thermal Ru ALD on Ru(10-11) using sequential pulses of Ru(acac)2(CO)2, O3 and H2, doses: 10 Pa for 2 s then 100 Pa for 10 s then 100 Pa for 10 s, with 5 s purges, acac: acetylacetonate by a mean-field microkinetic model on rev-vdW-DF2 (worse than guessing on published processes) (remark: this model missed its lab check; the precursor already loosens a ligand as it lands; the model has no sink for the precursor's carbon, so any that stays limits growth; saturation is unsure, as dense layers rebuild the surface; self-limited growth) => net growth per cycle (GPC) of Ru at 100 °C 1.3 atoms/nm², net growth per cycle (GPC) of Ru at 200 °C 1.6 atoms/nm², net growth per cycle (GPC) of Ru at 300 °C 2.4 atoms/nm², net growth per cycle (GPC) of Ru at 400 °C 2.8 atoms/nm²